Simulation summary

Task: estimate the HSE06 ΔSCF on r²SCAN+rVV10 geometries result for a surface Hf atom (bonded to 6 O, and to F of the adsorbate; 1.2 Å below the adsorbate-free surface's top heavy atom) beside intact adsorbed hexafluorobutadiene on bare monoclinic-phase HfO₂ (001) substrate (adsorbed at a surface density of 0.95 × 10¹⁴ per cm²) (remark: its lab check passed, but had no case like this; the surface is metastable, as it has a lower form; at best metastable, as a reacted form is lower; a bond of the surface opens; less sure for a transition metal in a compound).
Answer: core-level Hf 4f7/2 binding-energy shift (relative to the substrate's own line) 0.29 eV